{"compound": "LiFeTi2O6", "space_group": "R3", "method": "MACE-MPA-0 (machine-learned potential)", "remark": "not the ground state", "V/N [Å³ per atom]": 10}
{"compound": "ZnAlNO", "space_group": "Pmc21", "method": "r2SCAN+D3(BJ)-ATM", "V/N [Å³ per atom]": 11}